Simulation summary

KMn4AsS3 (I4mm) / HSE06 hybrid DFT / calculated band gap 0.3 eV
CuCr2O4 (I41/amd), element: Cu / PBEsol+U+V (U and V by linear response) / band gap by PBEsol+U+V 2.13 eV
Pb$_{9}$C$_{36}$ClF$_{17}$ (P1) / r2SCAN+rVV10 / shear modulus 49 GPa / Young's modulus 122 GPa
magnetite (Fe3O4) (Fd-3m) / r2SCAN meta-GGA / density 5.27 g/cm³ / energy above competing phases -31 meV/atom / cohesive energy 5.26 eV/atom / states at Fermi level 0.45 per eV per atom [experiment: density = 5.18 g/cm³ (298 K), cohesive energy = 4.97 eV per atom (cubic, atomization enthalpy at 298 K, thermochemical cycle)]